Simulation summary

| Formula | Space group | Method | Surface energy γ [J/m^2] |
|---|---|---|---|
| Fe₄Mn₄MgBa₇O₂₄ (111̄) surface | Cm | DFT (r2SCAN) | 0.77 |
| Cd₄MgTe₅ (210) surface | I4̄ | DFT (r2SCAN) | 0.29 |
| ZnBa₂Se₃ (102) surface | Pnma | r2SCAN+rVV10 | 0.67 |
| Al₃AuHf₂ (022̄1) surface | R3̄m | DFT (r2SCAN) | 1.82 |
| PdIr₃La₆ (201̄) surface | P2₁/m | DFT (r2SCAN) | 0.66 |
| Zn₁₂Mg₃SiTe₁₆ (101) surface | I4̄m2 | DFT (r2SCAN) | 0.31 |
| Al₂Zr (111) surface | Fd3̄m | DFT (r2SCAN) | 1.61 |
| Hf₃MgN (110) surface | Pm3̄m | DFT (r2SCAN) | 2.05 |